First-principles data

Crystal; Space group; Case; Method; Remark; IP [eV]; experiment
zinc-blende CdS; F-43m; (110) surface; r2SCAN+rVV10; -; 6.27; CdS (phase not stated): ionisation energy 6.7 eV (single crystal, (110) face, 1x1 surface)
monocalcium aluminate; Fd-3m; (311) facet; r2SCAN+rVV10; -; 5.09; -
Li2Ba2HfS5; C2/m; (10-1) surface; r2SCAN; -; 4.87; -
ZrGe2O6; P-31m; (10-11) surface; r2SCAN+rVV10; -; 7.40; -
Ca1 I1 O6 Y1; P-31c; (0001) facet; r2SCAN; -; 6.80; -
Ag2CdSnSeS3; Pc; (010) surface; r2SCAN; -; 5.99; -
Nb1 O5 V1; P4/nmm; (001) facet; r2SCAN; -; 8.96; -
Ba2 S3 Zn1; Pnma; (013) facet; r2SCAN; -; 4.62; -
Ag2 Ba1 Ge1 Te4; I222; (010) facet; r2SCAN; -; 5.02; -
popovite (Cu5O2(AsO4)2); -; (110) facet; r2SCAN+U+rVV10; -; 6.92; -
Pb1 Sn1 Te2; P4/mmm; (110) facet; r2SCAN; -; 4.19; -
K4OI2; I4/mmm; (001) surface; r2SCAN; -; 3.18; -
zircon-type ScVO4; I41/amd; (100) surface; r2SCAN; -; 7.88; -
As2 Cu1 K5; P63/mmc; (0001) facet; r2SCAN+rVV10; -; 1.81; -
Bi2 Se4 Si1; R-3m; (0001) facet; r2SCAN+rVV10; -; 5.56; -
Ba3 O9 Y4; R32; (01-12) facet; r2SCAN+rVV10; -; 4.20; -
AgAlSeS; Cc; (010) surface; r2SCAN+rVV10; -; 6.07; -
LiGaO2; Pna21; (110) surface; r2SCAN; -; 5.16; -
In2TeSe4; I4/m; (110) surface; r2SCAN+rVV10; -; 5.59; -
RbSnIO6; P6322; (0001) surface; r2SCAN; -; 5.32; -
B3 O6 Sb1; C2; (20-1) facet; r2SCAN; -; 7.76; -
low-temperature trivanadium pentoxide; -; (001) facet; r2SCAN+U; -; 5.16; -
Cd3 Cs2 Te4; Ibam; (001) facet; r2SCAN+rVV10; -; 3.09; -
Cd2SeS; P3m1; (11-20) surface; r2SCAN; -; 6.09; -
CrTi2O6; P-31m; (10-12) surface; r2SCAN+U+rVV10; -; 6.64; -
O9 Te2 V2; Fdd2; (010) facet; r2SCAN+rVV10; -; 8.70; -
TlNdTe2; R-3m; (0001) surface; r2SCAN+rVV10; 4f levels left out; 4.03; -
Mn2 O5 V1; C2/c; (100) facet; r2SCAN+rVV10; -; 5.50; -
tolovkite (IrSbS); P213; (100) surface; r2SCAN+rVV10; -; 5.15; -
As1 Fe1 N1 Th1; P4/nmm; (102) facet; r2SCAN; -; 3.91; -
Ba2Zr7O16; R-3; (11-23) surface; r2SCAN; -; 6.24; -
bismuth arsenate; P21/c; (011) facet; r2SCAN; -; 7.58; -